crystal	symmetry	system	method	remark	result
Mo5Al	Cmmm, #65	-	r²SCAN	-	e-ph coupling constant 0.715; electron mean free path (EMFP) at 300 K 2.880 nm
LiZrPdGa	F-43m, #216	-	SOGGA	-	average volume per atom 15 Å^3/atom
Pb2CdSn2S5	R-3m, #166	-	r²SCANh	-	theoretical min. direct gap 0.800 eV
LaInTe	P4/nmm, #129	-	HISS	-	density of states within about 0.2 eV of the Fermi energy 0.676 states/eV per atom
BaSrCa2Sn2	Pmn21, #31	-	HSE06	-	formation energy -0.8 eV/atom
CuAu2PdIn	P3m1, #156	-	PBEsol	-	incompressibility 128 GPa
CsCoS2	Immm	-	HSE06	-	lowest zone-centre optic mode frequency (negative when imaginary) -69.39 cm^-1
Ra2AsI	R-3m	-3% uniaxial strain along [11-20]	PBEsol	doubtful	ε(0) 14
Sr3Ca3GeO8	C2/m, #12	-	PBEsol	without LO-TO splitting	highest-frequency Γ mode without LO–TO splitting 530 cm^-1
Li4AgCl5	R3m, #160	-	PET-MAD-S 1.6 (machine-learned potential)	-	average volume per atom 22 Å^3/atom
IrAl4	R-3m, #166	-	PET-OMat-S (machine-learned potential)	-	lowest zone-centre optic mode frequency (negative when imaginary) 79.70 cm^-1
ecandrewsite (zinc metatitanate)	-	[0001] axis strained uniaxially by +2.25%	HSE06+BSE	-	binding energy of the first direct exciton 0.414 eV; energy of the lowest optically active exciton 4.380 eV; index of refraction n at a wavelength of 589 nm accounting for electron-hole attraction 2.396